Computed values

With HSE06 with spin–orbit coupling, we obtain for Cs2SnAs2 (space group Ibam) a undoped carriers of each sign (900 K) of 5.7e+15 per cm³. Calculations on the strontium iridium boride SrIr₂B₂ (space group Fddd) with r2SCAN with spin–orbit coupling (remark: The undoped crystal's own electrons and holes change the coefficient by 10 μV/K or more up to 10²¹ per cm³ at 300 K, up to 10²¹ at 600 K and up to 10²¹ at 900 K, and the second set's often at heavier doping and lower temperature too. Those values hang on the overlap, and on giving electrons and holes the same relaxation time. r2SCAN can close a real gap. HSE06 gives these bands no gap) yield a undoped carriers of each sign (300 K) of 8.9e+20 per cm³, a undoped carriers of each sign (600 K) of 9.4e+20 per cm³ and a undoped carriers of each sign (900 K) of 1e+21 per cm³. With HSE06 with spin–orbit coupling, we obtain for the barium phosphide BaP₈ (space group P1̄) a undoped carriers of each sign (900 K) of 2.4e+16 per cm³. With r2SCAN with spin–orbit coupling, we obtain for the niobium nickel arsenide NbNiAs (space group Pnma) (remark: The undoped crystal's own electrons and holes change the coefficient by 10 μV/K or more up to 10²¹ per cm³ at 300 K, up to 10²¹ at 600 K and up to 10²¹ at 900 K, and the second set's often at heavier doping and lower temperature too. Those values, of which some even have their sign reversed, hang on the overlap, and on giving electrons and holes the same relaxation time. r2SCAN can close a real gap. HSE06 gives these bands no gap) a undoped carriers of each sign (300 K) of 3.1e+20 per cm³, a undoped carriers of each sign (600 K) of 5e+20 per cm³ and a undoped carriers of each sign (900 K) of 8.3e+20 per cm³. Calculations on Zn₂GeSiP₄ (space group I4̄) with HSE06 with spin–orbit coupling yield a undoped carriers of each sign (900 K) of 6.7e+14 per cm³. With r2SCAN with spin–orbit coupling, we obtain for the ytterbium cadmium antimonide Yb₂CdSb₂ (space group Cmc2₁) (remark: The undoped crystal's own electrons and holes change the coefficient by 10 μV/K or more up to 10²¹ per cm³ at 300 K, up to 10²¹ at 600 K and up to 10²¹ at 900 K, and the second set's often at heavier doping and lower temperature too. Those values, of which some even have their sign reversed, hang on the overlap, and on giving electrons and holes the same relaxation time. r2SCAN can close a real gap. HSE06 gives these bands no gap; The holes are so heavy that they may hop rather than move in bands, which the calculation assumes) a undoped carriers of each sign (300 K) of 4.7e+20 per cm³, a undoped carriers of each sign (600 K) of 9.8e+20 per cm³ and a undoped carriers of each sign (900 K) of 1.7e+21 per cm³. With HSE06 with spin–orbit coupling, we obtain for Sr2CaAs2 (space group Ibam) a undoped carriers of each sign (900 K) of 1.8e+15 per cm³. With r2SCAN with spin–orbit coupling, we obtain for InGa7Sb8 (space group F-43m) (remark: The undoped crystal's own electrons and holes change the coefficient by 10 μV/K or more up to 10¹⁸ per cm³ at 300 K, up to 10¹⁹ at 600 K and up to 10¹⁹ at 900 K, and the second set's often at heavier doping and lower temperature too. Those values, of which some even have their sign reversed, hang on the gap, and on giving electrons and holes the same relaxation time. r2SCAN usually makes a gap too narrow. HSE06 gives these bands a gap of 0.42 eV) a undoped carriers of each sign (300 K) of 1.4e+17 per cm³, a undoped carriers of each sign (600 K) of 1.1e+18 per cm³ and a undoped carriers of each sign (900 K) of 4.8e+18 per cm³. With r2SCAN with spin–orbit coupling, we obtain for the ruthenium molybdenum selenide RuMo₂Se₄ (space group P1̄) (remark: The undoped crystal's own electrons and holes change the coefficient by 10 μV/K or more up to 10¹⁸ per cm³ at 600 K and up to 10¹⁹ at 900 K, and the second set's often at heavier doping and lower temperature too. Those values, of which some even have their sign reversed, hang on the gap, and on giving electrons and holes the same relaxation time. r2SCAN usually makes a gap too narrow. HSE06 gives these bands a gap of 0.85 eV) a undoped carriers of each sign (300 K) of 8e+14 per cm³, a undoped carriers of each sign (600 K) of 5.5e+17 per cm³ and a undoped carriers of each sign (900 K) of 7.6e+18 per cm³. Calculations on YSeS (space group Immm) with HSE06 with spin–orbit coupling yield a undoped carriers of each sign (600 K) of 1.3e+15 per cm³ and a undoped carriers of each sign (900 K) of 1.3e+17 per cm³. Calculations on the strontium silver zirconium sulfide Sr₂Ag₂ZrS₅ (space group C2/m) with HSE06 with spin–orbit coupling yield a undoped carriers of each sign (600 K) of 7.5e+14 per cm³ and a undoped carriers of each sign (900 K) of 6.6e+16 per cm³. With HSE06 with spin–orbit coupling, we obtain for WMoSe4 (space group P-6m2) a undoped carriers of each sign (600 K) of 4.7e+14 per cm³ and a undoped carriers of each sign (900 K) of 6.2e+16 per cm³. Calculations on IrSF (space group P3m1) with HSE06 with spin–orbit coupling yield a undoped carriers of each sign (900 K) of 2e+15 per cm³. With HSE06 with spin–orbit coupling, we obtain for Sr₂MgAsP (space group Cmc2₁) a undoped carriers of each sign (900 K) of 1e+15 per cm³. Calculations on the titanium iron nickel antimonide Ti₂FeNiSb₂ (space group R3m) with r2SCAN with spin–orbit coupling (remark: The undoped crystal's own electrons and holes change the coefficient by 10 μV/K or more up to 10¹⁹ per cm³ at 900 K, and the second set's often at heavier doping and lower temperature too. Those values hang on the gap, and on giving electrons and holes the same relaxation time. HSE06 gives these bands a gap of 1.50 eV) yield a undoped carriers of each sign (600 K) of 2.4e+16 per cm³ and a undoped carriers of each sign (900 K) of 1.8e+18 per cm³. Calculations on the Dy-Cu-Pb compound DyCuPb (space group P6₃mc) with HSE06 yield a undoped carriers of each sign (300 K) of 4.4e+20 per cm³, a undoped carriers of each sign (600 K) of 4.6e+20 per cm³ and a undoped carriers of each sign (900 K) of 4.9e+20 per cm³.